Calculated properties

YNdSbTe3 (Pmm2, orthorhombic)
functional: DFT-r2SCAN
density: 6.88 g/cm³
energy above competing phases: 57 meV/atom
states at Fermi level: 0.13 per eV per atom

Bi2Pd2Ba (P21/m, monoclinic)
functional: phonons alone in r²SCAN, at 300 K
mean free path of electrons at 300 K in r2SCAN: 5.7 nm

CuHoPF (P4/nmm, tetragonal), temperature: 300
functional: a constant relaxation time in r²SCAN with spin-orbit coupling
Seebeck coefficient without doping at 300 K: -35 μV/K

chalcopyrite GaCuS2 (I-42d, tetragonal)
functional: an optimally tuned hybrid (PBE-based)
tuned share of exact exchange at short range: 25.2 %
spread of the Wannier function that it's tuned on: 3.10 Å²

Cd2SeCl2 (P3m1, trigonal)
functional: r²SCAN+rVV10
formation energy: -1.00 eV/atom

InPd5S (P4/mmm, tetragonal)
functional: DFT-r2SCAN
resistivity at 300 K of a square wire 8 nm wide in r2SCAN: 50.3 μΩ cm

Cs2MgH4 (Pnma)
functional: r²SCAN+rVV10
density: 2.86 g/cm³
cohesive energy: 2.13 eV/atom

PbBa2O3 (P321, trigonal)
functional: r²SCAN+rVV10
formation energy: -2.26 eV/atom